First-principles data

Within CCSD(T)//ωB97X-D3(BJ), the metathesis reaction Sn(CH<sub>3</sub>)<sub>4</sub> + BH<sub>3</sub> → SnH(CH<sub>3</sub>)<sub>3</sub> + BH<sub>2</sub>CH<sub>3</sub> in the gas phase (remark: not checked against measurements; its basis overbinds saddles with such heavy atoms, so the barrier is probably too low) is found to have an enthalpy barrier at 298 K with respect to the free reactants on the singlet potential energy surface of 20.5 kJ mol⁻¹. one Ne atom on free-standing pristine monolayer 1H-MoTe2 (at the transition state for passing through) was studied in r²SCAN+rVV10, where its greatest distance by which a membrane atom is displaced equals 0.38 Å, its energy cost of deforming the sheet equals 1.72 eV and its net spin magnetic moment μ<sub>s</sub> equals 0.00 μ_B. Within HSE06 ΔSCF on r²SCAN geometries, an In atom (with a share of the trapped electrons; neighbours O at 2.10, 2.14 and 2.15 Å; nearest metal Zn at 2.63 Å; 2.47 Å from the defect) at interstitial H (charge -1; as a hydroxyl; nearest metals Zn at 2.4 Å, In at 2.5 Å, Zn at 2.7 Å, In at 2.8 Å and In at 3.0 Å) in a-In–Ga–Zn–O with cation ratio In:Ga:Zn = 4:1:1 (remark: not checked against measurements; a learned potential made the glass; it may ionize in a larger cell; metals trap two of the electrons, and in HSE06 such forms are almost never as stable as charge +1; without the cell's charged background, about 0.2 eV higher per unit of positive charge) is found to have an In 3d core-level shift (CLS) from the mean In binding energy in the pristine film of -0.69 eV. Within ωB97X-D3(BJ), the gas-phase oxidative addition Ru(CH2CHCHCH2)(CO)2 + GeH4 → RuH(CH2CHCHCH2)(GeH3)(CO)2 is found to have a net charge on the Ru atom in reactant 1 by Hirshfeld partitioning of 0.31 e, an internuclear distance of the reacting Ge–H bond in the second reactant of 1.53 Å, a Mayer bond order (MBO) of the reactive Ge–H bond in the second reactant of 0.96 and a Ge Hirshfeld charge (reactant 2) of 0.24 e. Within HSE06 on r²SCAN geometries, a Zn atom (bonded to 4 O; 3.78 Å from the defect) at an O vacancy holding one H (charge -1; as H on metal; the missing O was bonded to 2 In, 1 Ga and 1 Zn; nearest metals In at 2.0 Å, In at 2.2 Å, Zn at 2.5 Å, Ga at 3.0 Å and Zn at 3.1 Å) in amorphous In-Ga-Zn oxide (In:Ga:Zn = 2:1:3) (remark: such values missed their lab check; a learned potential made the glass; metals trap two of the electrons, and in HSE06 such forms are almost never as stable as charge +1) is found to have a zinc-67 quadrupolar coupling C_Q of 20.1 MHz. Within TASK on r²SCAN+rVV10 geometries, a short-circuited metal-insulator-metal stack (metal: W(110), insulator: wurtzite Al<sub>0.67</sub>Sc<sub>0.33</sub>N(0001)) (8 cation planes thick, ordered alloy with zigzag chains of the rarer cation, bcc W strained to fit the film, abrupt single-domain model, with 1/3 N removed for each outermost cation at its top interface, at the bottom electrode) (remark: the same calculation in r2SCAN+rVV10 missed its lab check; includes any change in the interface's bonding) is found to have a change in electron Schottky barrier height on polarization reversal (P away from minus toward the electrode) of -0.53 eV. The band of the Si-O stretch of OH bonded to Si (the 3rd highest in wavenumber of 3 such; 2 modes per cell) at the reacting site after the step O-SiHCl2* + H2O → O-SiHCl(OH)* + HCl (earlier: SiHCl3 binds at O-H and loses Cl as HCl) on amorphous SiO<sub>2</sub> surface model (OH coverage = 4.1 nm⁻²) (1.5 nm² supercell) was studied in DFT (PBEsol) (remark: one small patch, and a learned potential made the glass; the product may have lower forms), where its ⟨d⟩ of the stretching bonds equals 1.633 Å. the reaction TiF4* → TiF3* + F* on Al-terminated γ-TiAl(110) precovered with 3.7 CH3CH(CH2)CH3 per nm² (1.37 nm² cell) was studied in rev-vdW-DF2 (remark: the surface itself rearranges; may include a further rebuilding of the surface), where its stretched Ti-F bond length in the TS geometry (bond breaking) equals 3.27 Å, its ν<sub>imag</sub> of the transition state (magnitude, slab frozen) equals 26 cm^-1, its q<sub>ads</sub>(TS), net Bader charge equals -2.30 e and its ZPE correction to E<sub>a</sub>,fwd equals -0.03 eV. Within DFT (r2SCAN), an O atom (bonded to 1 In, 1 Ga and 1 Zn; 3.24 Å from the defect) at interstitial H (charge -1; as a hydroxyl; nearest metals Zn at 2.5 Å, Ga at 2.5 Å, Ga at 2.6 Å, Zn at 2.9 Å and Ga at 3.1 Å) in a-In–Ga–Zn–O with cation ratio In:Ga:Zn = 1:2:1 (remark: not checked against measurements; a learned potential made the glass; it may ionize in a larger cell; metals trap two of the electrons, and in HSE06 such forms are almost never as stable as charge +1; includes a lasting rearrangement of the glass; without the cell's charged background, about 0.2 eV higher per unit of positive charge; with the core hole its sign may differ) is found to have an O 1s binding energy shift in the initial-state approximation, relative to the O mean in the pristine film of -0.10 eV and an initial-state O 1s core-level binding energy shift relative to the same atom in the defect-free structure of -0.34 eV. Co incorporated on the Ga sublattice (Co<sub>Ga</sub>) in gallium arsenide GaAs (charge -1, spin 3/2, about Td symmetry, nucleus: As with 4 Ga at 2.45 to 2.46 Å, 6.18 Å from the atom with the most spin, mean of 12 alike) was studied in hybrid DFT (HSE06) (remark: the isotropic part lacks core polarization; in a test radical the isotropic part was over 25% off the all-electron value), where its ⁷⁵As isotropic hyperfine coupling constant a<sub>iso</sub> equals 6.48 MHz and its ⁷⁵As dipolar hyperfine coupling A<sub>dip</sub> (A∥ = A<sub>iso</sub> + 2A_dip) equals 0.85 MHz. Within RPBE on rescaled r²SCAN geometries, Cl at a vacancy trap on the Si sublattice of titanium silicide Ti<sub>5</sub>Si<sub>3</sub> (space group No. 193) (Cl adjacent to 9 Ti and 2 Si, including the cost of creating the vacancy, HCl as Cl source with H<sub>2</sub> as by-product, elemental reservoir for the removed Si) (remark: not checked against measurements) is found to have a dissolution energy neglecting zero-point vibrations of 2.81 eV and a zero-point-corrected dissolution energy (zero-point term from r²SCAN) of 2.80 eV. 4L GaS (stacking sequence AbbA CaaC AccA CbbC, from the bottom) (stacking listed bottom to top, anions in uppercase) was studied in optB86b-vdW (remark: not checked against measurements; this method probably binds layers somewhat too strongly), where its binding energy per interface between layers equals 19.22 meV Å⁻². The reaction Hf-O + NH3 → Hf-NH2 + H-O of one molecule with one Hf-O bond in La<sub>2</sub>Hf<sub>2</sub>O<sub>7</sub> glass (one representative site: d(Hf–O) = 2.02 Å, attacked Hf neighbors 6 O, leaving O neighbors 2 Hf + 1 La, ∠Hf–O–X = 104°, 138° from this bond) was studied in transition-state theory on r²SCAN+rVV10 (remark: not checked against measurements; a learned potential made the glass; other bonds change too; may be several orders of magnitude too high; the search is unsure in glasses with a metal; includes the molecule's move from another atom, where it may react more easily; the attacked bond doesn't fully break; no tunnelling or back reaction), where its common logarithm of the rate constant in s⁻¹ at T = 25 °C, given a molecule neighboring the bond equals -3.6. Cr diffusion by exchange with a vacancy in tantalum nitride Ta<sub>2</sub>N (space group No. 162) (substitutional on the Ta site, paired with V_Ta) was studied in RPBE on r²SCAN geometries (remark: the same calculation in r2SCAN missed its lab check), where its activation energy for diffusion with a frozen-in vacancy concentration equals 2.55 eV. A Te interstitial (Te<sub>i</sub>) in cadmium telluride CdTe (overall spin moment 1 μB when the defect charge is +1, 0 μB when it is 0) was studied in DD-r²SCAN, where its ΔQ in the one-dimensional configuration coordinate diagram (+1/0) equals 8.52 amu^½ Å and its ΔR<sub>max</sub> between charge states +1 and 0 equals 0.29 Å. The reaction O-Sn(OMe)3* + H2O → O-Sn(OH)(OMe)2* + MeOH (co-reactant's ligand exchange; following O-H* + Sn(OMe)4 → O-Sn(OMe)3* + MeOH; the grafted Sn is bonded to one O and one OH of the surface) on hydroxylated rutile SnO2(110), with 4.7 terminal OH and 4.7 bridging OH per nm² (1.29 nm² surface cell) was studied in r²SCAN+rVV10 (remark: sensitive to the slab's thickness; the starting surface has a lower form), where its TS bond length of the new H-O bond equals 1.22 Å, its TS bond length of the new Sn-O bond equals 2.15 Å, its TS bond length of the scissile O-H bond equals 1.21 Å, its TS bond length of the scissile Sn-O bond equals 2.41 Å and its TS imaginary frequency (lower bound) equals 587 cm^-1.